{"formula": "(110) NiFe surface", "sg": "#141", "case": "thickness t = 9.9 Å", "xc": "PBEsol", "surface energy [J/m²]": 2.70}
{"formula": "(110) Ti3Ir surface", "sg": "#225", "case": "thickness t = 8.8 Å", "xc": "r2SCAN", "surface energy [J/m²]": 2.13}
{"formula": "(001) MoSi2 surface", "sg": "#62", "case": "thickness t = 4.2 Å", "xc": "r2SCAN+SOC", "surface energy [J/m²]": 2.70}
{"formula": "(010) BaSr4O5 surface", "sg": "#12", "case": "thickness t = 3.7 Å", "xc": "LDA", "remark": "doubtful: it includes the strain energy of another functional's geometry", "surface energy [J/m²]": 1.09}